Q: What does r2SCAN on HSE06 geometries give for Mn_Si in β-SiC (3C polytype, charge -1, spin 2, about Cs symmetry, nucleus: C with 3 Si at 1.82 to 1.85 Å and 1 Mn at 2.02 Å, 2.02 Å from the atom with the most spin) (remark: in a test radical the isotropic part was over 25% off the all-electron value)?
A: The isotropic ¹³C hyperfine coupling a is -6.87 MHz and the axial ¹³C hyperfine coupling b (A∥ = a + 2b) is -1.18 MHz.